Calculated properties

Formula, Space group, Method, Remark, ΔH_f [eV atom⁻¹]
Al2YB3N6, "P-6m2, hexagonal", r²SCAN+D3(BJ), doubtful, 0.25
NiPtTi2Si4, "Pm, monoclinic", r2SCAN, doubtful: it includes the strain energy of another functional's geometry, -0.49
Pd3Co2Si10, "I4/mmm, tetragonal", revTPSS, doubtful: it includes the strain energy of another functional's geometry, -0.37
ordered CdS0.5Te0.375Se0.125, "P3m1, trigonal", PBEsol, doubtful: it includes the strain energy of another functional's geometry, -0.48